Computed values

Formula, Space group, System, Method, Remark, Result
the reaction SiBr* + H* → HBr* + Si* on Si-terminated tetragonal WSi2(112), -, -, harmonic transition-state theory on rev-vdW-DF2, this method missed its lab check on barriers, "lg(kf/s⁻¹) at 200 °C, site-normalised, unit coverages -0.6; lg(kf/s⁻¹) at 300 °C, site-normalised, unit coverages 1.8; lg(kf/s⁻¹) at 400 °C, site-normalised, unit coverages 3.6; common logarithm of the rate constant of the back reaction in s⁻¹ per site, at 300 °C and unit coverages 11.6"
underdense amorphous InGaZnO4 of density 5.24 g/cm³, -, "In atom (bonded to 6 O; 3.09 Å from the defect) at interstitial H (charge +1; as a hydroxyl; nearest metals Ga at 2.5 Å, Zn at 2.5 Å, Zn at 2.9 Å, In at 3.1 Å and In at 3.4 Å)", r2SCAN meta-GGA, "not checked against measurements; a learned potential made the glass; without the cell's charged background, about 0.2 eV higher per unit of positive charge; with the core hole its sign may differ", initial-state In 1s core-level binding energy shift relative to the In average in the defect-free film -0.23 eV; initial-state In 1s core-level binding energy shift relative to the same atom in the defect-free structure 0.35 eV
gas-phase dissociation SnCl2(NCMe) → SnCl(NCMe) + Cl, -, NCMe: acetonitrile, ωB97M-V//ωB97X-D3(BJ), not checked against measurements, BDE(0 K) 4.09 eV
"TiN (100) surface, bare before adsorption, with 1.4 × 10¹⁴ O atoms/cm² adsorbed", -, "reaction H2O(g) → O(surface) + H2(g), 0.71 nm² slab cell", rev-vdW-DF2//r2SCAN+rVV10, "not checked against measurements; a rebuilt layer, which a real surface needn't reach", average reaction energy from zero to this coverage -0.59 eV
wurtzite beryllium monoxide, P63mc, "As_O defect, charge state -1, free-carrier scattering neglected, defect concentration 1 × 10²⁰ cm⁻³, directionally averaged", HSE06 (partly with r2SCAN force constants) + T-matrix and Boltzmann transport, the same calculation in r2SCAN missed its lab check on dopants that give free carriers; the defect's scattering is probably a little low; the change in the bonds probably reaches beyond the atoms calculated, 300 K lattice thermal conductivity with phonon MFPs boundary-limited to 20 nm 40.2 W/m-K; 300 K lattice thermal conductivity with phonon MFPs boundary-limited to 100 nm 77.0 W/m-K; 300 K lattice thermal conductivity with phonon MFPs boundary-limited to 1000 nm 111 W/m-K
a-SiO2 (4.1 OH/nm²), -, "reaction Ru(acac)2(CO)2 → Ru(acac)2(CO)* + CO (Ru(acac)2(CO)2 = bis(acetylacetonato)dicarbonylruthenium) at a full inhibitor layer of (dimethylamino)trimethylsilane (bound by SiMe3(NMe2) + H* → SiC3H9* + C2H7N; 2.8 per nm²), 10 Pa gas pressure, 1.45 nm² cell", transition-state theory on r2SCAN+rVV10, "not checked against measurements; a higher saddle may lie on the way; from a constrained structure, not a true saddle; one patch of a glass that a learned potential made; the slab has a lower form; with estimated vibrations", "Arrhenius activation energy Ea with the adsorbed state as initial state, T = 250 °C 3.13 eV; log10 of the frequency factor for reaction of the adsorbed molecule in s⁻¹ at 250 °C 11.0; log k (base 10, k in s⁻¹) for the surface reaction from the adsorbed state at 250 °C -19.1; log kb (base 10, backward reaction, s⁻¹) at 250 °C 8.8; log10 γ (γ = reaction probability per collision) at 250 °C -31.1"
wurtzite gallium mononitride, -, Ce_Ga defect, r2SCAN meta-GGA, -, "nearest-neighbour distance dNN of Ce (neighbour: N), charge +1 2.17 Å; displacement of Ce from the lattice site in charge state +1 0.05 Å; nearest-neighbour distance dNN of Ce (neighbour: N), charge 0 2.22 Å; displacement of Ce from the lattice site in charge state 0 0.02 Å"
0°-aligned HfS2 bilayer with AbC-BcA stacking order, -, "site order: bottom to top, uppercase = anion", r2SCAN+rVV10, -, vdW gap d_vdW (atomic plane to atomic plane) 3.158 Å; interlayer C-mode frequency (rigid-layer approximation) 10.7 1/cm; interlayer breathing mode frequency in the rigid-layer approximation 29.8 1/cm
bare Rh(111), -, "surface Rh atom (bonded to 9 Rh, and to C and Al of the adsorbate; 0.2 Å above the adsorbate-free surface's top heavy atom; one of 2 alike) beside intact adsorbed AlHMe2, coverage 1.01 per nm²", RPBE ΔSCF on r2SCAN+rVV10 geometries, "its lab check passed, but had no case like this; at best metastable, as a reacted form is lower", BE(Rh 3d5/2) relative to the Fermi edge with single-line experimental calibration 307.16 eV; Rh 3d5/2 core-level shift with respect to the substrate line -0.06 eV
amorphous Si3N4 with surface densities of 4.3 NH2 and 4.3 NH per nm², -, "reaction EtOH → OEt* + H* (by O-H scission, opening one of the surface's Si-N bonds; EtOH = ethanol), 10 Pa gas pressure, 1.16 nm² cell", transition-state theory on HSE06-D3(BJ)//r2SCAN+rVV10, r2SCAN+rVV10 missed its lab check on sticking probabilities; its edge-sharing tetrahedra may be unusually reactive; one patch of a glass that a learned potential made; the slab has a lower form, "Arrhenius activation energy Ea with the adsorbed state as initial state, T = 250 °C 1.33 eV; log k (base 10, k in s⁻¹) for the surface reaction from the adsorbed state at 250 °C -1.0; log kb (base 10, backward reaction, s⁻¹) at 250 °C -1.1; log10(forward TOF / s⁻¹) at 250 °C, without the back reaction -5.6"
elementary step CHCHO* + * → CHCO* + H* on Cu(111), -, -, harmonic transition-state theory on optB88-vdW//rev-vdW-DF2, the same calculation in rev-vdW-DF2 missed its lab check on barriers, "decadic logarithm of the forward rate coefficient in s⁻¹ at 200 °C 4.2; decadic logarithm of the forward rate coefficient in s⁻¹ at 300 °C 5.9; decadic logarithm of the forward rate coefficient in s⁻¹ at 400 °C 7.1; common logarithm of the rate constant of the back reaction in s⁻¹ per site, at 300 °C and unit coverages 6.0"
cleavage of the SSCl–Cl bond in gas-phase S2Cl2, -, parent molecule: disulfur dichloride, ωB97M-V//ωB97X-D3(BJ), not checked against measurements, BDE(0 K) 2.22 eV